First-principles data

Calculations on V on Ti's site in amorphous Ti42C17N41 (mean over sites) with DFT-r2SCAN (remark: a learned potential made the glass) yield a Bader partial charge of vanadium of 1.64 e, an atomic volume of V from Bader analysis of 8.4 Å^3, a magnetic moment on V of 0.5 μB and a d_min(V–X), X = any neighbouring atom of 1.92 Å.
Calculations on HCl-adsorbed a-InGaZnO4 (6.0 HCl/nm², initially bare surface) (A = 1.16 nm² per surface cell) with rev-vdW-DF2//r2SCAN+rVV10 (remark: a rebuilt layer, which a real surface needn't reach; one patch of a glass that a learned potential made) yield a ΔV_vac relative to the unmodified surface, referenced to the bulk-like potential in the slab interior of 0.27 eV.
With r2SCAN+rVV10, we obtain for adsorbed Si2Cl6 on TMS-capped α-cristobalite SiO2(101), 2.4 O-TMS/nm² and 2.4 OH/nm² (intact molecule, surface coverage 0.61 nm^-2) (remark: not checked against measurements; distant slab atoms move, so it may depend on the cell's size; one of several forms of this termination) an adsorption energy, negative when adsorption is favourable of -0.50 eV.
Calculations on a Ga atom (bonded to 4 O; 3.40 Å from the defect) at an O vacancy (charge 0; the missing O was bonded to 3 In; nearest metals In at 1.7 Å, In at 1.9 Å, In at 2.6 Å, Ga at 3.4 Å and Ga at 3.5 Å) in amorphous indium-gallium oxide (1:1 In:Ga) with HSE06 on r2SCAN geometries (remark: such values missed their lab check; a learned potential made the glass) yield a C_Q(⁷¹Ga) of 21.2 MHz.
Calculations on an In atom (bonded to 5 O; to 6 O without the defect; 3.84 Å from the defect) at an O vacancy (charge +2; the missing O was bonded to 3 In; nearest metals In at 2.5 Å, In at 2.9 Å, In at 3.2 Å, In at 3.6 Å and In at 3.8 Å) in amorphous In2O3 (a-In2O3) with HSE06 on r2SCAN geometries (remark: such values missed their lab check, which had only other elements; a learned potential made the glass; includes a lasting rearrangement of the glass) yield a C_Q(¹¹⁵In) of -224 MHz.
Calculations on the removal of one surface atom as TiF2(g) on TiN(111), with a full layer of O in the places of the next N, after adsorbing 6.5 F per nm² (A = 0.93 nm² per surface cell) with RPBE//r2SCAN+rVV10 (remark: not checked against measurements; a rebuilt layer, which a real surface needn't reach; an upper bound) yield an E_rem, lowest value among the sites found, any ligands sourced from the surface of 4.27 eV.
Calculations on B2H6 adsorbed on hydroxylated anatase TiO2(001), with 4.7 terminal OH per nm² (coverage 0.78 per nm², intact) with rev-vdW-DF2//r2SCAN+rVV10 (remark: not checked against measurements; the real surface's reconstruction is left out) yield an adsorption energy, negative when adsorption is favourable of -0.28 eV.
With r2SCAN ΔSCF, we obtain for a Ga atom (with a share of the trapped electrons; neighbours O at 1.86, 1.88 and 1.93 Å; nearest metal Zn at 2.65 Å; 1.47 Å from the defect) at an O vacancy (charge 0; the missing O was bonded to 1 Ga and 2 Zn; nearest metals Ga at 1.5 Å, Zn at 1.7 Å, Zn at 1.7 Å, Zn at 3.4 Å and Zn at 3.4 Å) in amorphous phase of In-Ga-Zn-O with 1:1:4 cation stoichiometry (remark: not checked against measurements; a learned potential made the glass) a Ga 2p core-level shift (CLS) from the mean Ga binding energy in the pristine film of 0.00 eV.
With transition-state theory on optB88-vdW//r2SCAN+rVV10, we obtain for the reaction HfCp(NMe2)3 → C11H22HfN3* + H* (by C-H scission; HfCp(NMe2)3 = (cyclopentadienyl)tris(dimethylamido)hafnium) at a full inhibitor layer of HCOOH (bound by HCOOH → CHO2* + ½ H2; 7.6 per nm²) on Ru(0001) (clean surface) (1.57 nm² surface unit cell, gas-phase pressure of 10 Pa) (remark: not checked against measurements; a product has no bond to the surface, and might desorb; an unconfirmed saddle; the inhibitors move aside, over an unknown barrier; with estimated vibrations) a log10 of the backward rate constant (s⁻¹) at 250 °C of 12.7.
With PBEsol (partly with r2SCAN force constants) + T-matrix and Boltzmann transport, we obtain for a substitutional P impurity at the N site in β-silicon nitride (6h N site, charge +1, 1 unpaired electron, no free-carrier scattering, 1e20 defects/cm³) (remark: the same calculation in r2SCAN missed its lab check on dopants that give free carriers; the defect's scattering is probably a little low; leaves out scattering by the defect's spin or reorientation; this method makes the pure crystal's conductivity far too high; rough, as an atom is too loosely held to be harmonic) a mean inverse phonon lifetime at 2 THz from defect-induced force-constant changes alone of 3.3 ns⁻¹, a mean inverse phonon lifetime at 3 THz from defect-induced force-constant changes alone of 130 ns⁻¹, a mean inverse phonon lifetime at 4 THz from defect-induced force-constant changes alone of 130 ns⁻¹, a mean inverse phonon lifetime at 6 THz from defect-induced force-constant changes alone of 95 ns⁻¹, a mean inverse phonon lifetime at 8 THz from defect-induced force-constant changes alone of 120 ns⁻¹ and a mean inverse phonon lifetime at 12 THz from defect-induced force-constant changes alone of 120 ns⁻¹.
Calculations on a substitutional N impurity at the O site neighboring an O-site vacancy in ferroelectric orthorhombic hafnium oxide (most favourable atomic arrangement for each defect charge) with DFT-HSE06 (remark: the supercell may bias an open shell's anisotropy; not checked against measurements) yield a defect level E(+1/0) − Ev, hydrostatic strain with ΔV/V₀ = -1.5% of 4.043 eV, a defect level E(+1/0) − Ev, hydrostatic strain with ΔV/V₀ = +1.5% of 4.074 eV, an ε(+1/0) − E_VBM at -2% biaxial (001) strain of 4.034 eV, an ε(+1/0) − E_VBM under [100] uniaxial stress at -1% strain of 4.050 eV and an ε(+1/0) − E_VBM under [100] uniaxial stress at +1% strain of 4.067 eV.
With RPBE on r2SCAN geometries, we obtain for the Si vacancy at the stacking fault on (110) in MoSi2 (space group I4/mmm) (with a shift of 1/4[1-11]) (remark: not checked against measurements) a ΔE_seg (site adjacent to the fault plane, nearest position, negative = segregation favored) of -0.608 eV.
With rev-vdW-DF2, we obtain for the V-for-Se substitution in freestanding monolayer 2H-WSe2 (remark: a lower bound, as the guest's own compounds aren't counted; not checked against measurements) an energy of formation when neutral, tungsten-rich, taking vanadium from its bcc crystal of 3.32 eV and an energy of formation when neutral, selenium-rich, taking vanadium from its bcc crystal of 4.06 eV.
With rev-vdW-DF2, we obtain for CHCC adsorbed on Al-terminated RuAl(100) a net charge of the adsorbed species by Bader analysis of -2.31 e, an adsorption-induced work function change at a coverage of one adsorbate per 1.07 nm² of 0.57 eV and a top harmonic vibrational frequency of the adsorbed species of 3021 cm-1.
With r2SCAN with a full core hole, we obtain for an O atom (of a hydroxyl; neighbours In at 2.12 Å (which has 7 O), In at 2.18 Å (6 O); H at 0.992 Å; 0.99 Å from the defect) at interstitial H (charge +1; as a hydroxyl; nearest metals In at 2.4 Å, In at 2.8 Å, Zn at 2.8 Å, In at 2.8 Å and In at 2.9 Å) in amorphous phase of In-Ga-Zn-O with 3:1:1 cation stoichiometry (1 eV broadening, energies calibrated against the measured ZnO peak) (remark: not checked against measurements; a learned potential made the glass) an O K-edge XAS peak cross-section (1st of 4 peaks) of 0.73 Mb, a peak absorption cross section at the oxygen K edge (2nd peak out of 4) of 0.77 Mb, an O K-edge NEXAFS cross section at the 3rd of 4 maxima of 1.03 Mb and an O K-edge absorption cross section at the 4th of 4 peaks of 0.91 Mb.
With HSE06 on r2SCAN geometries, we obtain for an O atom (bonded to 2 In and 2 Ga; 3.25 Å from the defect) at an O vacancy holding two H (charge 0; as two H on metals; the missing O was bonded to 1 In and 3 Ga; nearest metals Ga at 2.1 Å, Ga at 2.1 Å, In at 2.3 Å, Ga at 2.8 Å and In at 3.5 Å) in amorphous indium-gallium oxide (1:5 In:Ga) (remark: such values missed their lab check; a learned potential made the glass) a ¹⁷O NMR quadrupolar coupling parameter C_Q of 3.46 MHz.